| Formula | Space group | Case | Method | Remark | Result |
|---|---|---|---|---|---|
| MoO + O⁺ + 2e⁻ channel in the electron ionization of gas-phase MoO2 | - | - | CCSD(T)//ωB97X-D3(BJ) | not checked against measurements; a large triples correction | thermochemical threshold energy at 0 K 19.98 eV |
| H2* + Cl* → HCl* + H* over Ru(0001) at an Cl precoverage of 6.9 per nm² | - | slab cell with a surface area of 1.02 nm² | harmonic transition-state theory on optB88-vdW//rev-vdW-DF2 | the same calculation in rev-vdW-DF2 missed its lab check on clean surfaces' barriers | log10 of the forward rate constant in s⁻¹ (200 °C, per site at unit coverages) -1.8; log10 of the forward rate constant in s⁻¹ (300 °C, per site at unit coverages) 0.1; log10 of the forward rate constant in s⁻¹ (400 °C, per site at unit coverages) 1.4 |
| originally bare (10-10) face of wurtzite-type ZnO after uptake of 4.5 HBr molecules per square nanometer | - | reaction HBr(g) → HBr(surface, split or whole), 1.34 nm² slab cell | rev-vdW-DF2//r2SCAN+rVV10 | not checked against measurements | mean reaction energy (from zero up to this coverage) -2.24 eV; mean reaction energy (from 3.0 per nm² up to this coverage) -2.11 eV |
| BH2OH(ads) → BH2(ads) + OH(ads) on W(110) | - | - | RPBE//rev-vdW-DF2 | - | activation barrier from the adsorbed reactant 0.72 eV; energy of the transition state relative to the gas-phase reactant -0.94 eV |
| pseudomorphic Mo on O-terminated TiN(111) (1 ML O at the next N positions) | - | 2-layer film | r2SCAN+rVV10 | an idealized termination | work function 4.20 eV; shortest distance from the first layer to substrate O 2.17 Å; Bader charge per atom of the first layer 0.33 e; magnitude of the top layer's Hirshfeld spin moment per atom 0.00 μB; top layer's d-band centre relative to the Fermi level -0.06 eV |
| amorphous form of Ga2O3 | - | Ga atom (bonded to 4 O; 3.80 Å from the defect) at an O vacancy holding two H (charge +2; as one H on metal and a hydroxyl; the missing O was bonded to 3 Ga; nearest metals Ga at 1.8 Å, Ga at 1.8 Å, Ga at 2.6 Å, Ga at 3.1 Å and Ga at 3.5 Å) | LAK on r2SCAN geometries | such values missed their lab check; a learned potential made the glass | quadrupole coupling C_Q of ⁷¹Ga 22.4 MHz |
| CH2CC* → CH2C* + C* on the Mo/N-terminated β-Mo2N(001) surface | - | - | harmonic transition-state theory on optB88-vdW//rev-vdW-DF2 | the same calculation in rev-vdW-DF2 missed its lab check on barriers | log10 of the backward rate constant in s⁻¹ (300 °C, per site at unit coverages) -6.5 |
| Al(CH3)Cl2* dissociation to Al(CH3)Cl* + Cl* at the (111) surface of copper | - | - | harmonic transition-state theory on rev-vdW-DF2 | this method missed its lab check on barriers | log10 of the forward rate constant in s⁻¹ (200 °C) 10.2; log10 of the forward rate constant in s⁻¹ (300 °C) 10.7; log10 of the forward rate constant in s⁻¹ (400 °C) 11.0; log10 of the backward rate constant in s⁻¹ (300 °C, per site at unit coverages) 12.0; log10 of the reaction probability per collision from the gas (300 °C) 0.0 |
| Mo–O bond cleavage in MoO2(OH)-OMoO2OH (a cluster model of MoO3) by F⁻ in aqueous solution | - | 3 added explicit waters, c(etchant) = 1 mol/L, via initial addition of the new group to the metal | DLPNO-CCSD(T)/CBS//B3LYP-D4 plus ωB97M-V/SMD solvation | this method missed its lab check; includes the metal's uptake of water; the metal may hold too few waters; forms with a further bridge, which can be much lower, were left out | Gibbs energy of the reactant complex relative to the separated reactants (25 °C) -16.3 kJ/mol; Gibbs energy of the first transition state relative to the separated reactants (Mo-F forms and H transfer, 25 °C) -1.1 kJ/mol; Gibbs energy of the intermediate relative to the separated reactants (with the bond whole and a new group other than water on the metal, 25 °C) -31.0 kJ/mol; Gibbs energy of the product complex relative to the separated reactants (25 °C) -1.4 kJ/mol |
| polar orthorhombic (Pca21) Hf0.5Zr0.5O2 with Ce on 3.12% of the cation sites | - | stress-free, one quasi-random Zr16Hf15CeO64 cell, uniform polarization reversal with oxygen crossing the cation planes, through Pbcm | LDA | the same calculation in r2SCAN+rVV10 missed its lab check; real films switch at far lower fields | intrinsic coercive field from the path's steepest slope (forward) 15.8 MV/cm; intrinsic coercive field from the path's steepest slope (backward) 15.7 MV/cm |
| CN(ads) on tetragonal MoSi2(112), Si termination | - | slab cell with a surface area of 1.24 nm² | r2SCAN+rVV10//rev-vdW-DF2 | not checked against measurements; the surface itself rearranges; at best metastable in rev-vdW-DF2; lies above a mixture of thinner and denser layers in rev-vdW-DF2 | mean formation energy per adsorbate (6.5 per nm², against CH4(g), NH3(g) and H2(g)) 3.05 eV |
| alpha-quartz SiO2 | - | P–Hf complex (P_{Si}–Hf_{Si}), charge state +1, C1 symmetry | RPBE at r2SCAN's lattice | - | mean distance from P to 4 O neighbours (for the defect's P) 1.549 Å |
| thermal ALD of CoAl on Al/Co-terminated CoAl(110) from Co(acac)3, then AlH3(N(CH3)3) | - | doses: 10 Pa for 2 s then 100 Pa for 10 s, with 5 s purges, acac: acetylacetonate | a mean-field microkinetic model on optB88-vdW//rev-vdW-DF2 (worse than guessing on published processes) | this model missed its lab check; the model has no sink for the precursor's carbon, so any that stays limits growth; the cycles deposit an excess of the co-reactant's metal, with solid Al2O3 favoured; the co-reactant alone keeps depositing its own metal | net Al growth per cycle (100 °C) 1.4e+06 atoms/nm²; net Co growth per cycle (100 °C) 0.00 atoms/nm²; net Al growth per cycle (200 °C) 220000 atoms/nm²; net Co growth per cycle (200 °C) 0.00 atoms/nm²; net Al growth per cycle (300 °C) 5.8e+06 atoms/nm²; net Co growth per cycle (300 °C) 0.041 atoms/nm² |
| gaseous PMeCl2 | - | - | PBE0-D3(BJ) | - | dipole moment 2.14 D; HOMO energy -7.54 eV; computed HOMO-LUMO gap 6.50 eV; zero-point energy 107.3 kJ/mol; standard entropy at 298 K 321 J/(mol K); harmonic wavenumber of the strongest infrared band 499 cm-1 |
| tailed-C7 adsorbed on Rh(111) | - | tailed-C7: a ring of six bare carbon atoms with a seventh on it | rev-vdW-DF2 | - | shortest bond from adsorbate C to surface Rh 1.91 Å; longest C-C bond length within the adsorbate 1.52 Å |
| O-deficient, Lu-doped monoclinic HfO2 (P21/c), 6.25% of cation sites holding Lu and 1.56% of O sites empty for charge neutrality | - | coherent with the (001) plane of the polar phase at 0% biaxial strain, in its own most stable orientation, one SQS supercell (Hf30Lu2O63) | r2SCAN | not checked against measurements | mean static permittivity (at fixed strain) 17.4; static permittivity normal to the film (at fixed strain, with its long axis along the film's normal and its twofold axis in the film's plane) 14.9; mean optical permittivity 4.51; lowest principal static permittivity (at fixed strain) 14.5; middle principal static permittivity (at fixed strain) 18.7; highest principal static permittivity (at fixed strain) 18.9 |
| antipolar orthorhombic (Pbca) ZrO2 with Ga on 6.25% of the cation sites and F on 3.12% of the anion sites | - | stress-free, one quasi-random Zr30Ga2O62F2 cell | HSE06 on r2SCAN+rVV10 geometries | not checked against measurements | computed band gap (counting any defect levels) 5.3 eV |
| AlP | F-43m | nitrogen replacing phosphorus at the intrinsic stacking fault on the (111) plane, charge state 0 | r2SCAN (VASP) | - | Bader charge of N (on the site nearest the fault plane) -2.4 e; shortest N-Al distance (on the site nearest the fault plane) 2.011 Å; displacement of N off its site (on the site nearest the fault plane) 0.00 Å; Bader charge of N (far from the fault) -2.4 e; shortest N-Al distance (far from the fault) 2.008 Å; displacement of N off its site (far from the fault) 0.00 Å |
| an interstitial O2 molecule in amorphous In-Zn oxide (In:Zn = 1:3) | - | - | HSE06 (relaxed in HSE06) | a learned potential made the glass; not checked against measurements, and a related check on crystals missed | standard deviation over sites beside voids of the effective correlation energy U 0.37 eV |
| gas-phase oxidative addition MoCp2 + Si2H6 → Mo(SiH3)2Cp2 | - | - | PBE0-D3(BJ)//ωB97X-D3(BJ) | the same calculation in ωB97M-V missed its lab check on transition metals' reaction enthalpies | reaction enthalpy at 298 K -180.5 kJ/mol |
| wurtzite AlN with Cr on 8.33% of the cation sites | - | stress-free, one quasi-random Al44Cr4N48 cell, uniform polarization reversal through the layered hexagonal structure | r2SCAN+rVV10 | an electronic state is unsure | volume per cation site (at the transition state) 19.84 Å³; c/a ratio (at the transition state) 1.307; computed band gap (at the transition state) 0.9 eV |
| F/a-Al2O3 at 7.2 F atoms nm⁻² | - | O atom (bonded to 2 H, and to Al of the surface; donating an H bond to F) of intact adsorbed H2O, at a coverage of 0.90/nm² | r2SCAN+rVV10 | one small patch, and a learned potential made the glass; the surface is metastable, as it has a lower form; a bond of the surface opens | shortest bond length O-H 0.96 Å; longest bond length O-H 0.98 Å; bond length O-Al (to the surface) 1.95 Å; hydrogen-bond length from H to its acceptor (donated to F) 1.94 Å; height above the adsorbate-free surface's top heavy atom 0.2 Å |
| dissociation of adsorbed SiHF2 into adsorbed SiF2 and adsorbed H on the Si-terminated (021) surface of C49-TiSi2 (indexed with a < c < b) | - | - | optB88-vdW//rev-vdW-DF2 | the same calculation in rev-vdW-DF2 missed its lab check; the barrier may be too low, as DFT didn't follow the whole path | activation barrier from the adsorbed reactant 0.55 eV |
| 3C-SiC | F-43m | Ge substitutional on C | DD-RSH-CAM | a charge may not be stable | highest stable charge 2 e |